First-principles data

MACE-MPA-0 (machine-learned potential) gives Mo₃V₅ (P4/mmm, No. 123) (remark: without LO-TO splitting) a top zone-centre optical mode of 296 cm⁻¹.
PBEsol gives Pd₄YSr₃ (Cm, No. 8) (remark: doubtful: it relaxed to a cell whose proportions differ from the given one's by over 8%) a ΔH_f of -0.6 eV per atom.
HISS+SOC gives the (100) surface of BaIrGe (P4/nmm) (4.2 Å film) (remark: doubtful: it includes the strain energy of another functional's geometry) a surface energy of 0.9 J m-2.
SCAN gives La3Sb2S (P-3m1) a density of states N(E) averaged over approximately E_F ± 0.4 eV of 0.339 states/eV per atom.
HSEsol gives the (110) face of MoTi₅ (P1̄, No. 2) (5.3 Å film) a WF of 3.9 eV.
PBEsol+DMFT gives the (010) face of RuKO₃ (P2₁/c, No. 14) (8.2 Å film) a long-time d-shell moment in the paramagnet (maximum over sites) of 0.694 μ_B and a largest instantaneous d-shell magnetic moment of 1.575 μ_B.
HSE06 predicts that PbSrSe₂ (P4/mmm, No. 123) has a computed minimum vertical band gap of 1.299 eV and a hole effective mass m_h* harmonically averaged over directions of 0.156 m_e.
HSE06 predicts that a (110) thin film of magnesium dicarbide (about 14 Å thick) has a computed bandgap of 3.6 eV.
HSE06 gives substitutional silver on the ruthenium site (Ag_{Ru}) in Ru₂YbGe₂ (I4/mmm, No. 139) (1 in 10) a density of states N(E) averaged over approximately E_F ± 0.4 eV of 0.424 states/eV per atom.
LDA predicts that a neutral Al vacancy (site 1 of 2) in MgAl2Se4 (I-4) (35-atom cell) has a net magnetic moment of the simulation cell (spin only) of 1 μ_B and a maximum spin magnetic moment on a single atom of 0.426 μ_B.
PBEsol+DMFT predicts that TiZrMg₂O₆ (R3, No. 146) has a long-time d-shell moment in the paramagnet (maximum over sites) of 0.010 μ_B and a largest instantaneous d-shell magnetic moment of 1.159 μ_B.
PBEsol predicts that Cr23C6-type Fe23B6 (Fm-3m) (remark: doubtful) has a density of states N(E) averaged over approximately E_F ± 0.4 eV of 0.905 states/eV per atom.